First-principles data

Compound  Case  Theory  Remark  Arrhenius desorption energy E$_{des}$ of the gaseous product, T = 250 °C [eV]  Decadic logarithm of the rate constant for release of the gaseous product from the surface in s⁻¹ at 250 °C
OH-terminated amorphous Al$_{2}$O$_{3}$ (7.2 OH nm⁻²)  reaction O-H* + Ru(EtCp)2 → O-Ru(EtCp)* + EtCpH (Ru(EtCp)2 = bis(ethylcyclopentadienyl)ruthenium) at a full inhibitor layer of bis(dimethylamino)dimethylsilane (bound by SiMe2(NMe2)2 + H* → SiC4H12N* + C2H7N; 1.8 per nm²), less one molecule per cell,, at a gas pressure of 10 Pa, in a 1.11 nm² simulation cell  transition-state theory on rev-vdW-DF2//r2SCAN+rVV10  not checked against measurements; one patch of a glass that a learned potential made; the slab has a lower form; with estimated vibrations  0.93  11.3